{"compound": "Ge-Se bond breaking by HF(aq) in GeSe modeled as a GeH2(OH)-SeGeH3 cluster", "system": "3 extra explicit H2O, [etchant] = 1 M, associative pathway", "method": "PBE0-D3(BJ)/SMD//B3LYP-D4", "remark": "this method missed its lab check", "free energy of the pre-reaction complex with respect to the isolated reactants at 25 °C [kJ/mol]": 14.7, "ΔG‡(TS1) relative to separated reactants (Ge–F formation + 2 H transfers, 25 °C) [kJ/mol]": 52.5, "relative Gibbs energy of the intermediate adduct (25 °C, separated reactants taken as zero) [kJ/mol]": 50.6, "Gibbs free energy change ΔG on going from the separated reactants to the second TS (Ge–Se scission) at 25 °C [kJ/mol]": 63.9, "G_rel of the product complex (25 °C, reference: infinitely separated reactants) [kJ/mol]": 46.7}
{"compound": "bixbyite In2O3", "space_group": "Ia-3", "system": "W on In's site next to a vacancy of In, charge +1, spin 1/2, on the In site with 6 O at a mean 2.18 Å and the In site with 6 O at a mean 2.19 Å, about C1 symmetry, nucleus: O with 3 In at 2.16 to 2.30 Å, with the most spin", "method": "DD-PBE0 on HSE06 geometries", "remark": "this charge is never the stable one", "isotropic hyperfine parameter a for ¹⁷O [MHz]": -43.1, "¹⁷O dipolar hyperfine coupling T (A∥ = a_iso + 2T) [MHz]": -128, "e²qQ/h for ¹⁷O [MHz]": -14.2, "local spin population from Voronoi analysis [electrons]": 0.884}
{"compound": "Si dangling bond with three N back-bonds plus an added F atom near the interface between Si3N4 and GaN(1-100)", "system": "5.0 angstroms inside the Si3N4 (amorphous) from interface 2", "method": "HISS", "remark": "one site in one model; the site was built around H, so may be tight; a lower structure may be missing; not checked against measurements", "energy change upon passivation, with atoms supplied by or released as F2 molecules and the Fermi energy at the center of the GaN bandgap (negative when exothermic) [eV]": -3.89, "HF-based passivation reaction energy with 1/2 H2 by-product (negative if exothermic), Fermi energy at mid-gap of GaN [eV]": -0.85}
{"compound": "splitting of surface-bound BH2N(C(CH3)(NCH3))(CH3) into surface-bound BHN(C(CH3)(NCH3))(CH3) and one hydrogen adatom on the (10-11) face of ruthenium", "method": "RPBE//rev-vdW-DF2", "remark": "not checked against measurements; a lower, chelated state may have been missed", "surface reaction energy ΔE, each adsorbate in its own cell [eV]": -0.37}
{"compound": "the reaction Ir(EtCp)(chd)* → Ir(cyclo[CH2CHCHCHCHCH])(EtCp)* + H* on Ir(211) precovered with 7.7 CO per nm²", "system": "1.82 nm² cell, chd: 1,3-cyclohexadiene", "method": "RPBE//rev-vdW-DF2", "remark": "the clean surface's value is doubtful", "ΔEa,app (covered − clean), with gas-phase reference states [eV]": 5.20}
{"compound": "H absorbed interstitially beneath the Si-terminated (021) surface of C49 TiSi2", "system": "axes a < c < b, the most weakly bound atom of an adsorbed layer of 9.8 H atoms/nm² (8 per cell), with the others left on the surface, most stable site 2.37 to 4.73 Å deep", "method": "rev-vdW-DF2", "remark": "this method missed its lab check on pure metals; the real surface would probably be partly covered by its own adatoms; metastable, as a structure with another adatom moved lies lower", "energy with respect to surface-adsorbed H [eV]": 1.14}
{"compound": "GaAs", "system": "Vac_{As}–B_{Ga} center, spin magnetic moments of 1 and 0 μB in charge states 0 and -1, respectively, metastable in charge state 0", "method": "DD-r²SCAN", "remark": "the same atoms are lower as another defect; a lower electronic state was found; the pair isn't bound at some charges; such values missed their lab check", "E_rel (q = 0, from the q = -1 geometry) [eV]": 0.39, "E_rel (q = -1, from the q = 0 geometry) [eV]": 0.50}
{"compound": "non-crystalline In–Ga–Zn oxide with [In]:[Ga]:[Zn] = 5:1:6", "system": "In atom (with a share of the trapped electrons; neighbours O at 2.17, 2.19, 2.20, 2.27 and 2.38 Å; nearest metal Zn at 2.71 Å; 2.01 Å from the defect) at an O vacancy holding one H (charge -1; as H on metal; the missing O was bonded to 1 In, 1 Ga and 2 Zn; nearest metals Ga at 1.5 Å, Zn at 1.9 Å, In at 2.0 Å, Zn at 2.7 Å and Zn at 2.8 Å)", "method": "LAK ΔSCF on r²SCAN geometries", "remark": "not checked against measurements; a learned potential made the glass; it may ionize in a larger cell; metals trap two of the electrons, and in HSE06 such forms are almost never as stable as charge +1; without the cell's charged background, about 0.2 eV higher per unit of positive charge", "ΔBE(In 3d) relative to the In mean in the defect-free film [eV]": -0.15}
{"compound": "bare silicon (001) wafer surface, 2×1 reconstructed", "system": "reaction B2H6(g) → BH3* + BH3* (dissociative adsorption; the two halves go to opposite ends of two neighbouring dimers) at whichever two nearby dimer atoms give the lowest path (bare Si and bare Si), cell cross-section 2.36 nm² parallel to the surface", "method": "HSE06-D3(BJ)//r²SCAN+rVV10", "remark": "r2SCAN+rVV10 missed its lab check on barriers", "ETS − E(separated reactants) [eV]": -0.31}
{"compound": "bimolecular gas-phase insertion step SiHCl + SiCl(CH3)3 → CH3SiHClSiCl(CH3)CH3", "method": "CCSD(T)//ωB97X-D3(BJ)", "ΔH_rxn at 298 K [kJ/mol]": -181.7}
{"compound": "wurtzite GaN with Ca on 4.17% of the cation sites and Ge on 4.17% of the cation sites", "system": "stress-free, one quasi-random Ga44Ca2Ge2N48 cell", "method": "r²SCAN+rVV10", "N effective coordination number": 3.9, "d_mean(N), bond length [Å]": 1.946}
{"compound": "CHCHCH adsorbed on Ni-terminated δ-Ni2Si(100) (axes b < a < c) precovered with 15.3 Si per nm²", "system": "1.05 nm² cell", "method": "rev-vdW-DF2", "minimum adsorbate–surface C–Si distance [Å]": 1.86, "longest carbon-hydrogen bond length in the adsorbate [Å]": 1.11, "max. C-C bond length (adsorbate) [Å]": 1.47}